Crystal  Space group  System  Theory  Remark  Result
trigonal ordered Hf0.5Ti0.5Se2  P-3m1  -  optB88-vdW  -  ΔEf -1.32 eV per atom
rhombohedral ZnSnO3  R32  neutral zinc vacancy, 40-atom cell  TPSS  -  net spin magnetisation per cell 2 μB; maximum spin magnetic moment on a single atom 0.227 μB
rhombohedral K3Li3PAs  R3m  -  r2SCAN meta-GGA  -  theoretical maximum bandgap in the neighbourhood of the Fermi energy 1.581 eV; theoretical energy separation between the highest filled and lowest empty states 1.581 eV
AlInGa2O6  P-3m1  -  HSE06@PBE  -  theoretical bandgap energy 3.48 eV
trigonal ordered MoSe0.5Te1.5  P3m1  arsenic at the tellurium position (site 6 of 6), 1 in 18  rVV10  -  substitution energy E_sub 0.52 eV
Sb2Se2Te  R-3m  sheet, 3 layers  PBE0@PBE  -  theoretical bandgap energy 1.05 eV
Sr2TiSnO6  I4/m  (100) surface, 11.2 Å film  SCAN  -  E_vac − E_CBM 3.48 eV
rhombohedral Mg2SiSe6S  R3  nanosheet, 1 layer  HSE06 hybrid DFT  doubtful  E_vac − E_CBM 4.57 eV
vacancy-ordered double perovskite Rb2TeCl6  -  (111)-oriented surface, 18.3 Å film  HSE06@PBE  -  theoretical Eg (direct) 3.470 eV
PTaC2  -  antimony at the phosphorus position (4-fold site) in a sheet, 1 in 8  RPBE  doubtful  workfunction 5.34 eV
rhombohedral GeSb2Te4  R3m  nanosheet, 1 layer  r2SCAN+rVV10  doubtful  E_vac − E_CBM 4.72 eV
tetragonal FeCo3  P4/mmm  ruthenium at the cobalt position (next to 12 Co), 1 in 24  DFT (PBEsol)  -  substitution energy E_sub 0.69 eV